{"formula": "SiO₂ with ATO topology at 402 K and 4 bar", "case": "20% Xe/Kr feed, P_des = 0.02 bar", "xc": "VASP (PBE-TS)", "working capacity (WC) [mmol/g]": 0.668}